Calculated properties

Ga2AlP3, (010) film, about 12 Å thick ({110} on the underlying cubic axes), with Sb for the outermost P
functional: r²SCAN
ionization potential: 4.6 eV

GeBiSbTe₄, freestanding sheet
functional: PBEsol
calculated band gap: 0.4 eV

TaMoS2Se2 (P-6m2), Sb substituting for Mo, 1 in 4
functional: rev-vdW-DF2
remark: doubtful
density of states within about 0.4 eV of the Fermi level: 0.528 states/eV per atom

La₂GeBr₂ (R3̄m), freestanding sheet, 3 ML
functional: PBE0@PBE
calculated smallest direct gap: 1.483 eV

SnSi3Ge4 (P1), neutral Li interstitial, 32-atom cell, from the pure elements
functional: PBE
remark: doubtful
formation energy: 0.1 eV

TaVP₂ (Imm2)
functional: PBE
formation energy: -0.9 eV/atom

BaCaGa4P4 (P-3m1), (11-20) surface, 3.9 Å film
functional: PBE
surface energy: 0.5 J/m2

HfSnS₂Se₂ (Pm), freestanding sheet, 1 monolayer
functional: rev-vdW-DF2
cleavage energy: 0.3 J/m2

cristobalite-like GeSe2 (I-42d), (110) surface, 8.2 Å film
functional: HSE06@PBE
calculated smallest direct gap: 2.400 eV
observed: bulk GeSe2 (P21/c): band gap = 2.5 eV (crystalline)

Ga₆PNAs₃Sb (P1)
functional: r²SCAN
density of states within about 0.4 eV of the Fermi level: 0.058 states/eV per atom

ordered W₀.₅Mo₀.₅N (P6₃/mmc), substitutional P on the N site, 1/16 substitution
functional: PBE
density of states within about 0.4 eV of the Fermi level: 0.395 states/eV per atom

ordered Sc₀.₅In₀.₅N (P3m1), substitutional C on the N site (next to 3 In and 1 Sc), +3.6% biaxial strain in the (0001) plane, 1/18 doping
functional: PBE
lattice constant a: 3.694 Å
lattice constant c: 5.235 Å
mean distance from the doped site to its 4 nearest neighbours: 2.211 Å
change in volume per atom: 0.370 %

MgSnSSe(112̄0) slab (R3m), film 3.9 angstroms in thickness
functional: HSEsol
calculated band gap: 3.0 eV

MgHgSeTe (P3m1)
functional: r2SCANh
calculated widest gap near the Fermi level: 0.816 eV
calculated gap between filled and empty levels: 0.816 eV

InGa₂Al₃N₆ (Cm), neutral missing N atom (site 3 of 6), relative to the pure elements, supercell of 24 atoms
functional: PET-OMat-S (machine-learned potential)
formation energy: 3.6 eV

AlVC₂(101̄0) slab (P6₃mc), film 11.4 angstroms in thickness
functional: PBEsol
surface energy: 1.9 J/m2

W₃GeSi₅(010) slab (Cm), film 6.8 angstroms in thickness
functional: PBE
remark: doubtful: it includes the strain energy of another functional's geometry
surface energy: 2.2 J/m2

Lu₂IrAgBi₂ (R3m), substitutional Ru on the Ir site, 1/4 substitution
functional: PBE
lattice constant a: 4.753 Å
lattice constant c: 23.28 Å
mean distance from the doped site to its 8 nearest neighbours: 2.839 Å
change in volume per atom: -0.111 %

ordered Ta₀.₂₅Nb₀.₇₅O₂(010) slab (Cmmm), film 7.0 angstroms in thickness
functional: RPBE
work function: 3.8 eV

cubic Ag₂O(111) slab, film 5.4 angstroms in thickness
functional: r²SCAN
calculated smallest direct gap: 0.898 eV
observed: bulk Ag2O (Pn-3m): band gap = 1.2 eV (approximate value)

GaAlB₂N₄(112̄0) slab (P3m1), film 5.8 angstroms in thickness
functional: optB88-vdW
electron affinity: 3.4 eV

Ga2Al2SiO8 (Cm), Hg substituting for Al (6-fold site), 1 in 4
functional: LAK
remark: doubtful: the moment doesn't fit the electron count, so bands are partly filled on this k-mesh
net spin moment of the cell: 0.500 μB
largest spin moment on one atom: 0.112 μB

ZrPI (P3m1), freestanding sheet, 1 monolayer
functional: HSE06
remark: doubtful
ionization potential: 7.0 eV

Hf3N4 (I41/amd), Bi substituting for Hf (4-fold site), 1 in 12
functional: PBE
remark: doubtful
net spin moment of the cell: 0.111 μB
largest spin moment on one atom: 0.015 μB

Ni4TiGeO8 (F-43m), N substituting for O (next to 1 Ge), 12.5% N
functional: PBEsol
remark: not the ground state
lattice constant a: 8.204 Å
mean distance from the doped site to its nearest neighbour: 1.879 Å
change in volume per atom: -1.045 %

ordered CrCl₁.₅Br₁.₅ (R3), freestanding sheet, 2 ML
functional: LDA
largest spin moment on one atom: 2.999 μB

As₄S₄TeSe (Imm2)
functional: PBEsol+D3
remark: doubtful: it relaxed to a cell whose proportions differ from the given one's by over 8%
volume: 24 Å³/atom

SbPO₄ (P2₁/m), substitutional Ge on the P site, 1/4 substitution
functional: PBE+D3(BJ)
lattice constant a: 4.748 Å
lattice constant b: 6.862 Å
lattice constant c: 5.057 Å
mean distance from the doped site to its 4 nearest neighbours: 1.770 Å
change in volume per atom: 0.562 %

Sc4AlN5 (Immm), (010) surface, 8.9 Å film
functional: r²SCAN
ionization potential: 3.8 eV

Be4ReGa (F-43m), Cd substituting for Ga, 1 in 4
functional: PET-MAD-S 1.6 (machine-learned potential)
substitution energy: 1.8 eV

ZrSiC₂(112̄0) slab (R3m), film 9.9 angstroms in thickness
functional: PBE0@PBE
electron affinity: 2.2 eV

FeB-type TiSi (Pnma)
functional: PW91
density of states within about 0.2 eV of the Fermi level: 0.297 states/eV per atom